Computed values

Calculations on monoclinic Nb$_{5}$TcNi$_{2}$B$_{6}$ (2 0 1) (space group Cm, no. 8) (NSP calculation) with DFT (PBEsol) yield a γ$_{surf}$ of 3.50 J/m2. Calculations on the (10-13) surface of Mo2F (space group P-3m1) with r2SCAN meta-GGA (remark: perhaps lowered by a distortion) yield a γ$_{surf}$ of 0.81 J/m2.